Computed values

compound & case & functional & remark & result \\
\hline
gaseous Pt(vtms)(CO)2 & name: dicarbonyl(vinyltrimethylsilane)platinum & ωB97M-V//ωB97X-D3(BJ) & - & change in cation energy upon geometry optimization from the neutral structure -0.81 eV; energy change of the anion on relaxation from the neutral geometry -0.10 eV \\
gaseous Fe(CO)3(PF3) & name: tricarbonyl(trifluorophosphine)iron & ωB97M-V//ωB97X-D3(BJ) & a ground state's spin is unsure & change in cation energy upon geometry optimization from the neutral structure -0.97 eV; energy change of the anion on relaxation from the neutral geometry -0.67 eV \\
gaseous Cr(CO)4(CNMe) & name: tetracarbonyl(methyl isocyanide)chromium & ωB97M-V//ωB97X-D3(BJ) & a ground state's spin is unsure & change in cation energy upon geometry optimization from the neutral structure -0.45 eV \\
gaseous Sc(NMe2)2(OH) & name: bis(dimethylamido)(hydroxo)scandium & ωB97M-V//ωB97X-D3(BJ) & - & change in cation energy upon geometry optimization from the neutral structure -0.56 eV \\